{"formula": "Pb4At5I3", "sg": "Cm", "xc": "rev-vdW-DF2", "remark": "doubtful: it includes the strain energy of another functional's geometry", "PbAt2–PbI2 mixing energy (P63mc endmembers as reference) [meV/atom]": 0.381}